{"compound": "BiYLaO2", "space_group": "I4mm", "method": "DFT-r2SCAN", "nearest-neighbour Y–O distance [Å]": 2.25, "nearest-neighbour La–O distance [Å]": 2.36, "nearest-neighbour Y–Bi distance [Å]": 3.60}
{"compound": "BaRb2O2", "space_group": "P2_1/c", "method": "r²SCAN+rVV10", "B/G": 2.57, "P-wave velocity V_P [km s⁻¹]": 2.93, "shear wave velocity [km s⁻¹]": 1.48, "average speed of sound [km s⁻¹]": 1.66, "Debye temp. [K]": 169, "amorphous limit of the lattice thermal conductivity [W/m·K]": 0.38}
{"compound": "AgFrO", "space_group": "I4/mmm", "method": "r²SCAN+rVV10", "average volume per atom [Å³ per atom]": 27.3}
{"compound": "ordered Mg0.5Hg0.25Zn0.25Se", "space_group": "I-42m", "method": "r²SCAN+rVV10", "Hg 5d electron count per atom (filled states)": 10, "occupied Hg 5d band centre relative to the VBM [eV]": -6.04, "Zn 3d electron count per atom (filled states)": 10, "occupied Zn 3d band centre relative to the VBM [eV]": -6.02, "Se 4p electron count per atom (filled states)": 5.2, "occupied Se 4p band centre relative to the VBM [eV]": -1.89}